## AlN(0001) with 0.75 F per top-layer Al atom, surface Al atom (bonded to 3 N; 1.9 Å below the adsorbate-free surface's top heavy atom) beside intact adsorbed ZnEt2, θ = 1.00 nm⁻²
r²SCAN+rVV10 results
remark: the slab has an unscreened polarization field; at best metastable, as a reacted form is lower; a bond of the surface opens
shortest bond length Al-N: 1.84 Å
longest bond length Al-N: 1.85 Å